DFT results

formula; space group; system; functional; remark; specific surface energy [J/m²]
HfSi2Ti(100) slab; No. 31; 3.7 Å slab; optB88-vdW; doubtful: it includes the strain energy of another functional's geometry; 2.0
MnCo; P-6m2; (11-20) surface, 6.1 Å film; WC; doubtful: it includes the strain energy of another functional's geometry; 4.1
AsGaIn2P2(010) slab; No. 44; 6.1 Å slab; LDA; doubtful: it includes the strain energy of another functional's geometry; 0.9
FeB-type SiZr(010) slab; -; 9.5 Å slab; PET-OMat-S (machine-learned potential); -; 1.8